Formula  Symmetry  Case  Functional  Remark  Result
monoclinic HfO2  P21/c  C on O's site next to Nb on Hf's site, in its lowest form at each charge  r²SCAN  the supercell may bias an open shell's anisotropy; not checked against measurements  lowest principal value of the elastic dipole tensor for q = +2, EF = E_VBM (positive = expansive) -2.5 eV; intermediate principal value of the elastic dipole tensor (positive = expansive) for charge state +2, Fermi level at the VBM 2.6 eV; most positive principal value of the elastic dipole tensor for charge state +2, Fermi level pinned at the VBM (positive for an expansive defect) 5.9 eV
bare W(110) slab  -  Al atom (in AlCl2; bonded to 2 Cl, and to 4 W of the surface) of the adsorbed product of the step AlCl3 → AlCl2* + Cl*, coverage 0.88 per nm²  RPBE ΔSCF on r2SCAN+rVV10 geometries  not checked against measurements; the product may have lower forms  EB(Al 2p3/2) + Φ(adsorbate-free surface) − EB(Al 2p3/2 of Al bonded to 3 Cl in gas-phase AlCl3) -4.71 eV
Au at the Mo(110)/TiN(111) coincidence interface with N-terminated TiN  -  most stable site, one solute atom per 0.98 nm², matched at 14:13 surface cells, rotated by 0.8°, TiN strained by 0.2% and -2.7%  r²SCAN  an idealized interface, with no sites tried inside the TiN  distance between the gold solute and its closest molybdenum neighbor 2.74 angstrom; distance between the gold solute and its closest nitrogen neighbor 3.51 angstrom; q_Bader of the Au solute -1.17 e; Voronoi volume of the Au solute 16.5 Å³
ZnSe (F-43m) at 6.25% Li occupancy of the Zn site (1.4×10²¹ Li atoms per cm³)  -  periodic array of neutral dopants, at the undoped r2SCAN lattice, no spin-orbit coupling  r²SCAN  not checked against measurements  distance of the Fermi level below the top of the valence band when as many holes are added to the undoped host's rigid bands 0.225 eV; electronic density of states at EF from the undoped band structure, held rigid with the same number of valence band holes 9.5e+21 per eV per cm³
4H-SiC(0001), with one H on each top Si atom  -  etch step (*C)3Si• + Br2(g) → (*C)3SiBr + Br(g) (the dangling bond taking Br from Br2), 0.98 nm² cell  r2SCAN+rVV10  on the hexagonally stacked one of this polytype's two terraces  Δμ per cell along the outward normal (final minus initial surface, any gaseous product removed) -0.08 e Å
reaction Cu(P(CH3)3)(acac)* → Cu(CH3C(O)CHC(CH2)O)(P(CH3)3)* + H* on Al/Cu-terminated η2-CuAl(001) (axes b < c < a)  -  acac: acetylacetonate  optB88-vdW//rev-vdW-DF2  the same calculation in rev-vdW-DF2 missed its lab check  reaction barrier measured from the adsorbed reactant 0.57 eV; transition-state energy referenced to the vapor-phase reactant -2.91 eV
a-Ga-Zn-O (cation ratio Ga:Zn = 1:2)  -  O atom (bonded to 1 Ga and 2 Zn; 2.72 Å from the defect) at interstitial H (charge +1; as a hydroxyl; nearest metals Ga at 2.3 Å, Zn at 2.4 Å, Ga at 2.4 Å, Ga at 2.6 Å and Zn at 2.7 Å)  r²SCAN  such values missed their lab check; a learned potential made the glass  ¹⁷O quadrupole coupling constant (C_Q) 3.29 MHz; EFG asymmetry parameter η 0.78
bare AlN(10-10)  -  N atom (bonded to 2 C and Hf, and to Al of the surface; one of 2 alike) of adsorbed HfCp(NMe2)3 (with a ligand detached from its metal), coverage 0.59 per nm²  PBEsol ΔSCF on r2SCAN+rVV10 geometries  not checked against measurements; partly dissociated, with a bond stretched by over 18%; at best metastable, as a reacted form is lower  N 1s CLS referenced to N bonded to 2 C and Hf in free CpHf(NMe2)3, average of 3 like atoms 0.82 eV
VN (vanadium nitride)  P-6m2  Pd substitutional on N  PBEsol on r2SCAN geometries  not checked against measurements  defect formation energy of dissolved Pd, chemical potentials set by bulk Pd and N2 10.00 eV
β-gallium(III) oxide  -  Mg substitutional on Ga next to an Al substitutional on Ga, charge 0, spin 1/2, on the Ga site with 6 O at a mean 2.00 Å and the Ga site with 6 O at a mean 2.00 Å, about C1 symmetry, nucleus: O with 2 Ga at 1.81 to 1.82 Å and 1 Mg at 1.97 Å, 2.88 Å from the atom with the most spin  PBEsol on HSE06 geometries  -  ¹⁷O isotropic hyperfine coupling constant -5.50 MHz; axial component of the ¹⁷O hyperfine tensor, (A∥ − A_iso)/2 -13.0 MHz; ¹⁷O quadrupole coupling constant 4.28 MHz; net spin within the atom's Voronoi cell 0.084 electrons
2H-WSe2 (P63/mmc) with Te on 6.25% of the Se sites (2.0×10²¹ cm⁻³)  -  bulk layered crystal, periodic array of neutral dopants, at the undoped r2SCAN+rVV10 lattice, no spin-orbit coupling  HSE06 on r2SCAN+rVV10 geometries  not checked against measurements  shift of the lowest split CBM level upon doping -0.056 eV; spectral weight carried by the lowest level arising from the conduction-band-edge splitting 82 %; change in energy on doping of the second-lowest level arising from the conduction band edge splitting 0.022 eV; spectral weight carried by the second-lowest level arising from the conduction-band-edge splitting 10 %
the reaction NHNH* → NHN* + H* on Rh(100)  -  -  RPBE//rev-vdW-DF2  -  reaction barrier measured from the adsorbed reactant 1.14 eV; transition-state energy referenced to the vapor-phase reactant -0.97 eV
HCOOH* → COOH* + H* on acac-precovered Ir(111) (1.9 acac/nm²)  -  1.61 nm² cell, acac: acetylacetonate  harmonic transition-state theory on optB88-vdW//rev-vdW-DF2  the same calculation in rev-vdW-DF2 missed its lab check on clean surfaces' barriers  log10(kf/s⁻¹) at 200 °C 6.1; log10(kf/s⁻¹) at 300 °C 7.0; log10(kf/s⁻¹) at 400 °C 7.6; log10(k_rev/s⁻¹) at 300 °C, per site at unit coverages 0.5
amorphous indium gallium zinc oxide with an atomic ratio of In:Ga:Zn = 2:1:3  -  O atom (neighbours Zn at 1.86 Å (which has 3 O), Zn at 1.97 Å (4 O), Zn at 2.05 Å (3 O), Zn at 2.07 Å (4 O); 2.51 Å from the defect) at an O vacancy holding two H (charge 0; as two H on metals; the missing O was bonded to 2 In and 2 Zn; nearest metals In at 2.2 Å, In at 2.2 Å, Zn at 2.4 Å, Zn at 3.1 Å and Zn at 3.1 Å)  r2SCAN ΔSCF  not checked against measurements; a learned potential made the glass  ΔBE(O 1s) relative to the O mean in the defect-free film -0.22 eV
a single O adatom on bare GaAs(110)  -  -  transition-state theory on rev-vdW-DF2 with r2SCAN+rVV10's prefactor  the same calculation in r2SCAN+rVV10 missed its lab check on barriers; the saddle lies beneath the surface  rate constant k_hop(25 °C) per path, easiest direction 1e-15 s⁻¹; rate constant k_hop(100 °C) per path, easiest direction 4.1e-10 s⁻¹; rate constant k_hop(250 °C) per path, easiest direction 0.0010 s⁻¹; rate constant k_hop(400 °C) per path, easiest direction 3.7 s⁻¹
amorphous InGaZnO4 with 6.9 OH per nm²  -  band of the bend of OH bonded to Ga (the lower in wavenumber of 2 such; one mode per cell) at the reacting site after the step O-H* + O-AlMe2* → (O)2AlMe* + CH4 (earlier: AlMe3 monomer binds at O-H and loses Me as CH4), 1.2 nm² cell  r2SCAN+rVV10  not checked against measurements; one small patch, and a learned potential made the glass; noisy force constants; the product may have lower forms  IR band intensity per simulation cell (electric field along the surface normal) 26 km/mol
reaction Ru(hfac)2(CO)2(g) + 17 H2(g) → Ru(s) + 6 CO(g) + 6 CH4(g) + 12 HF(g)  -  hfac: hexafluoroacetylacetonate  ωB97M-V with measured sublimation enthalpies  this method missed its lab check  ΔHr at 298 K -8.56 eV
reaction SiCH3* → CH3* + Si* on Si-terminated NiSi2(111) precovered with 5.2 CH3 per nm²  -  1.15 nm² cell  r2SCAN+rVV10//rev-vdW-DF2  not checked against measurements  reaction energy for separately adsorbed reactants and products -0.13 eV
gas-phase InF3 + SiH2Cl2 silylation product complex before separation into In(SiHCl2)F2 and HF  -  singlet  r2SCAN-D4//ωB97X-D3(BJ)  not checked against measurements  H − H(separated reactants) at 298 K -69.9 kJ mol⁻¹
gaseous AlMe2(SH)  -  name: dimethyl(sulfanyl)aluminium  binary-encounter-Bethe (BEB) theory on G0W0 levels//ωB97X-D3(BJ)  not checked against measurements  electron-impact total ionization cross section (TICS) at 70 eV 14.0 Å²; electron-impact total ionization cross section (TICS) at 100 eV 13.1 Å²; electron-impact total ionization cross section (TICS) at 200 eV 9.90 Å²; electron-impact total ionization cross section (TICS) at 500 eV 5.57 Å²; electron-impact total ionization cross section (TICS) at 1000 eV 3.32 Å²
N3 Nb4  I4/mmm  F in an interstitial position, F takes a site of N and pushes that atom out, under 1 bar of F2, if no compound forms  r2SCAN+rVV10 on rescaled r2SCAN geometries  not checked against measurements; the lowest interstitial has a host atom off its site, which may take a high barrier to reach; beyond the dilute limit, so only a formal value  log10 of the equilibrium concentration of dissolved F in atoms per host atom at 100 °C 12.0; log10 of the equilibrium concentration of dissolved F in atoms per host atom at 400 °C 5.0; log10 of the equilibrium concentration of dissolved F in atoms per host atom at 800 °C 1.8
Ca and Ti co-doped wurtzite GaN (8.33% and 8.33% of cation sites, respectively)  -  (0001) film at -2% biaxial strain, one quasi-random Ga40Ca4Ti4N48 cell, lowest unconstrained path found for polarization reversal in 48 formula units  r²SCAN  not checked against measurements  activation barrier for ferroelectric switching 97.0 meV per formula unit
Si(100)-(2×1), with one NH2 and one H on each dimer, and every NH2 on the same side of the row  -  C atom (bonded to 3 H and C; one of 3 alike) of intact adsorbed GaEt3, coverage 0.85 per nm²  r2SCAN ΔSCF on r2SCAN+rVV10 geometries  not checked against measurements  C 1s BE shift from TEGa vapor (reference atom: C bonded to 3 H and C) -1.85 eV; initial-state part of the C 1s shift (relative to C bonded to 3 H and C in gaseous GaEt3) -0.65 eV; ΔEFS(C 1s) relative to C bonded to 3 H and C in gaseous GaEt3 -1.20 eV
reaction CoCp(CO)2* → CoCp(CO)* + CO* on Si-terminated CoSi2(111) precovered with 16.1 Si per nm²  -  1.49 nm² cell  RPBE//rev-vdW-DF2  the reactant is unbound in this method, so this means little  reaction barrier measured from the adsorbed reactant 0.71 eV
amorphous In-Ga oxide (In:Ga = 1:1)  -  O atom (bonded to 2 In and 2 Ga at 1.89 to 2.30 Å), defect-free, quenched sample 6  r²SCAN  such values missed their lab check; a learned potential made the glass  ¹⁷O quadrupole coupling constant (C_Q) -3.34 MHz; EFG asymmetry parameter η 0.69
diamond-cubic germanium  -  F in an interstitial position next to substitutional Al, at the measured lattice, charge 0, C1 but nearly Cs symmetry, local vibrational mode: the 3rd highest of 4, an asymmetric Ge-Al-Ge stretch  RPBE  the cell may be too small  harmonic vibrational frequency (64-site supercell, single k-point) 395 cm-1
aqueous cleavage of the Si-H bond of Si(OSiH3)(SiH3)2-H (a cluster model of silicon's native oxide) by acid hydrolysis with H3O⁺  -  3 further explicit waters, etchant at 1 mol/L, direct path with no adduct  LC-ωPBE-D3(BJ)/SMD//B3LYP-D4  this method missed its lab check; the change with temperature is unreliable; a structure keeps a stray imaginary mode; probably too high, as the hydronium must stay beside the bond  log10 k (Eyring, per bond, k in s⁻¹, 80 °C, 1 M etchant) -7.8; log10 k (Eyring, per bond, k in s⁻¹, 160 °C, 1 M etchant) -5.8
alpha-aluminum oxide  -  Ge substitutional on Al next to a F substitutional on O, charge +1, spin 1/2, about C1 symmetry, nucleus: O with 3 Al at 1.85 to 1.99 Å and 1 Ge at 1.89 Å, 1.89 Å from the atom with the most spin  HSE  this charge is never the stable one  ¹⁷O isotropic hyperfine coupling constant -95.2 MHz; axial component of the ¹⁷O hyperfine tensor, (A∥ − A_iso)/2 -18.9 MHz; ¹⁷O quadrupole coupling constant 3.28 MHz; EFG asymmetry parameter η 0.88; net spin within the atom's Voronoi cell 0.110 electrons; s-orbital spin population in the atom's PAW sphere 0.011 electrons
vapor-phase ligand metathesis of ZrF4 with SiH2Cl2 giving ZrHF3 and SiHCl2F  -  -  CCSD(T)//ωB97X-D3(BJ)  not checked against measurements; its basis overbinds saddles with such heavy atoms, so the barrier is probably too low  enthalpy change at 298 K from the separated reactants to the singlet activated complex of step 1 of 2 65.8 kJ mol⁻¹
a-Ga-Zn-O (cation ratio Ga:Zn = 1:1)  -  O atom (of a hydroxyl; neighbours Ga at 1.88 Å (which has 4 O), Zn at 1.94 Å (4 O); H at 0.981 Å; 0.98 Å from the defect) at interstitial H (charge +1; as a hydroxyl; nearest metals Zn at 2.3 Å, Zn at 2.3 Å, Ga at 2.4 Å, Zn at 2.5 Å and Ga at 3.0 Å), 1 eV broadening, energy scale calibrated to ZnO's measured peak  r2SCAN with a full core hole  such values missed their lab check; a learned potential made the glass  leading-edge position of the O K-edge XAS at σ_abs = 0.25 Mb 534.08 eV; O K-edge absorption centroid position in the 528–548 eV window 539.65 eV; O K-edge XAS peak position (1st of 2 peaks) 537.7 eV; E_peak (O K-edge XAS, 2nd of 2 peaks) 546.9 eV
bare monoclinic-phase ZrO2(-111)  -  reaction Ti(NMe2)4 → Ti(NMe2)3* + NMe2* (dissociative adsorption), 1.33 nm² cell  r2SCAN+rVV10  so low a frequency is only rough  lower limit on νi of the TS imaginary mode 36 cm-1
alpha-germanium selenide  Pnma  Au substitutional on Ge  DD-RSH-CAM  a further charge may be stable; this method missed its lab check  max. stable charge state q 0.00 e